{"formula": "amorphous HfO2 with 6.7 OH/nm²", "case": "tetrakis(dimethylamido)hafnium adsorbed on a full inhibitor layer of octylphosphonic acid (bound by OctPO3H2 + OH* → PC8H17O3* + H* + H2O; 5.0 per nm²), less one molecule per cell,, in-plane cell area 1.19 nm², pressure of the gas 10 Pa", "xc": "transition-state theory on HSE06-D3(BJ)//r²SCAN+rVV10", "remark": "not checked against measurements; one patch of a glass that a learned potential made; the reference layer relaxed to a lower form; with estimated vibrations", "log10 of the equilibrium fractional coverage by the intact molecule, ignoring reactions (250 °C)": -8.8}
{"formula": "amorphous Ta2O5 with 4.7 OH/nm²", "case": "MoCl5 adsorbed on a full inhibitor layer of trimethoxy(propyl)silane (bound by Si(nPr)(OMe)3 + H* → SiC5H13O2* + CH4O; 1.6 per nm²), less one molecule per cell,, in-plane cell area 1.27 nm², pressure of the gas 10 Pa", "xc": "transition-state theory on HSE06-D3(BJ)//r²SCAN+rVV10", "remark": "not checked against measurements; one patch of a glass that a learned potential made; the slab has a lower form; with estimated vibrations", "log10 of the equilibrium fractional coverage by the intact molecule, ignoring reactions (400 °C)": -2.1}
{"formula": "amorphous SiO2 with 4.1 OH/nm²", "case": "dicarbonyl(cyclopentadienyl)(ethyl)ruthenium adsorbed on a full inhibitor layer of bis(dimethylamino)dimethylsilane (bound by SiMe2(NMe2)2 + H* → SiC4H12N* + C2H7N; 2.1 per nm²), in-plane cell area 1.45 nm², pressure of the gas 10 Pa", "xc": "transition-state theory on ωB97M-V//r²SCAN+rVV10", "remark": "not checked against measurements; one patch of a glass that a learned potential made; the slab has a lower form; with estimated vibrations", "log10 of the equilibrium fractional coverage by the intact molecule, ignoring reactions (250 °C)": -6.8}
{"formula": "a-Si3N4 with 4.3 NH2/nm² and 4.3 NH/nm²", "case": "bis(ethylcyclopentadienyl)ruthenium adsorbed on a full inhibitor layer of phenol (bound by phenol → C6H5O* + H*; 1.7 per nm²), in-plane cell area 1.16 nm², pressure of the gas 10 Pa", "xc": "transition-state theory on optB88-vdW//r²SCAN+rVV10", "remark": "not checked against measurements; one patch of a glass that a learned potential made; the slab has a lower form; with estimated vibrations", "log10 of the equilibrium fractional coverage by the intact molecule, ignoring reactions (250 °C)": -2.5}